DFT results

r²SCAN run on ordered LiAg₂In₀.₅Ga₀.₅ [P4/mmm] finished: reflectance at a wavelength of 450 nm = 30 %, reflectance at a wavelength of 550 nm = 82 %, reflectance at a wavelength of 633 nm = 91 %, reflectance at a wavelength of 650 nm = 92 %
HSE run on Rb₂Tl₂PbCl₆ [C2/m] finished: calculated smallest valence-to-conduction band separation at the same k-point = 4.30 eV, calculated fundamental gap including spin–orbit effects = 3.66 eV, calculated min. direct gap (incl. SOC) = 3.78 eV
r2SCAN+rVV10 run on La₂NICl₂ [C2/m] finished: energy separation between the two highest valence bands = 0.27 eV
HSE run on U₂SbN₂ [I4/mmm] finished: calculated band gap = 0.0 eV
r2SCAN+U run on Ba2FeInO5 [Imma] finished: density of states effective mass for electrons = 0.45 mₑ, effective density of states in the conduction band at 300 K = 7.6e+18 cm⁻³, energy of the next same-spin conduction band above the lowest conduction band = 0.23 eV, effective mass of holes = 0.75 mₑ, hole DOS mass m_dh = 1.9 mₑ, effective density of states at the valence band edge at 300 K = 6.8e+19 cm⁻³
r²SCAN run on RhPt₉In₂ [P4/mmm] finished: density of electronic states at ε_F = 0.89 per eV per atom
r2SCAN+rVV10 run on RbCrP₂Se₂S₅ [C2] finished: electron effective mass = 3.90 mₑ
r²SCAN run on Y₅Au₄Zn [P4/mmm] finished: B_0 = 87 GPa
r²SCAN run on Ba₃Pd₂In₉ [Immm] finished: B_0 = 43 GPa
r2SCAN+U run on Sr₂CeCrO₆ [P2₁/c] finished: Bader volume averaged over Sr sites = 16.4 Å3, Bader volume averaged over Ce sites = 14.9 Å3, Bader volume averaged over Cr sites = 6.8 Å3, Bader volume averaged over O sites = 13.5 Å3
r²SCAN run on Mg₅NiAg₂ [Pbam] finished: Ni-site V_zz = 0.87 ×10²¹ V/m², quadrupole asymmetry parameter for nickel = 0.36, magnitude of the Ni quadrupole coupling constant = 3.42 MHz, highest Ni NQR frequency = 1.75 MHz, Ag-site V_zz = 3.31 ×10²¹ V/m², quadrupole asymmetry parameter for silver = 0.21
r²SCAN run on BiZnInF₆ [P312] finished: density of states effective mass for electrons = 9.5 mₑ, effective density of states in the conduction band at 300 K = 7.4e+20 cm⁻³, energy separation to the next conduction band = 0.40 eV, effective mass of holes = 2.2 mₑ, hole DOS mass m_dh = 3.1 mₑ, effective density of states at the valence band edge at 300 K = 1.4e+20 cm⁻³
r²SCAN run on Cs₂CuH₄F₁₀ [P2₁/c] finished: closest H–F contact distance = 0.96 Å, closest Cu–F contact distance = 1.75 Å, closest Cs–F contact distance = 3.05 Å
r²SCAN run on Sr₂Pt₂Ga [C2/c] finished: Sr-site V_zz = 7.70 ×10²¹ V/m², quadrupole asymmetry parameter for strontium = 0.90, magnitude of the Sr quadrupole coupling constant = 56.8 MHz, highest Sr NQR frequency = 8.81 MHz, Ga-site V_zz = -4.11 ×10²¹ V/m², quadrupole asymmetry parameter for gallium = 0.26
r²SCAN run on La₃Pt₄Sn₄ [Immm] finished: interband imaginary permittivity ε″ at 0.5 eV = 56, interband imaginary permittivity ε″ at 0.75 eV = 44, interband imaginary permittivity ε″ at 1 eV = 26, interband imaginary permittivity ε″ at 1.25 eV = 18, interband imaginary permittivity ε″ at 1.5 eV = 13, interband imaginary permittivity ε″ at 2 eV = 10
r²SCAN run on In₃SnO₆ [R3̄] finished: volume-specific absorption cross-section σ_abs/V of a small sphere in H₂O (400–700 nm) = 2.0 μm²/μm³, volume-specific absorption cross-section σ_abs/V of a small sphere in H₂O (700–1350 nm) = 42 μm²/μm³